DFT results

Crystal, Space group, Theory, Result
IrRuCo2Ni4Al8, Fmm2, DFT (PBEsol), average distance d_avg from Ir to the 8 nearest atoms 2.530 angstrom
Sc₃IrRhCu, C2/m, r2SCAN meta-GGA, average distance d_avg from Ir to the 8 nearest atoms 2.790 angstrom; average distance d_avg from Rh to the 8 nearest atoms 2.790 angstrom